First-principles data

Within ωB97X-D3(BJ), gaseous Ir(EtCp)(CO)2⁻ (doublet, anion of: dicarbonyl(ethylcyclopentadienyl)iridium) is found to have a zero-point vibrational energy of 4.198 eV.
Within ωB97X-D3(BJ), gaseous AlMe2(GeH3)⁻ (doublet, anion of: (germyl)dimethylaluminium) is found to have a zero-point vibrational energy of 2.521 eV.
gaseous SiH3I⁻ (doublet, anion of: iodosilane) was studied in ωB97X-D3(BJ), where its zero-point vibrational energy equals 0.602 eV, its lowest normal-mode frequency (harmonic) equals 129 1/cm and its ω_max (harmonic) equals 2137 1/cm.
Within ωB97X-D3(BJ), gaseous [(AlF3)2]⁺ (doublet, cation of: aluminium trifluoride dimer) is found to have a zero-point vibrational energy of 0.478 eV, a lowest normal-mode frequency (harmonic) of 114 1/cm and an ω_max (harmonic) of 1024 1/cm.